First-principles data

ZrO2, (001) film, about 8 Å thick, with S for the outermost O
functional: WC
electron affinity χ: 5.19 eV

ordered Mg₀.₆Hg₀.₄Se in I4̄m2, (100) surface plane, 4.3 Å thick
functional: r2SCAN+rVV10
electron affinity χ: 3.79 eV

BaTiF₆ in R3̄m, (112̄0) surface plane, 7.4 Å thick
functional: vdW-DF-cx
electron affinity χ: 4.06 eV

HgP₂ in Pna2₁, (100) surface plane, 4.9 Å thick
functional: hybrid DFT (HSE06)
electron affinity χ: 3.32 eV

ZrTaN3 in Pnma, (001) surface, 12.0 Å film
functional: DFT-PBEsol
electron affinity χ: 4.74 eV

Cs₂PbBr₄ in C2/m, (100) surface plane, 18.7 Å thick
functional: HISS+SOC
electron affinity χ: 2.69 eV

anticotunnite Li₂O, (010) surface plane, 4.6 Å thick
functional: PBEsol+D3
electron affinity χ: 1.34 eV

CdS in R3m, (112̄0) surface plane, 8.2 Å thick
functional: DFT-PBEsol
electron affinity χ: 4.29 eV
measured: CdS (P63mc): electron affinity 4.5 eV